Pu2SbP (P4/mmm) was studied in PET-OMat-S (machine-learned potential), where its energy of mixing from PuSb and PuP in the Fm-3m structure equals 143.2 meV/atom.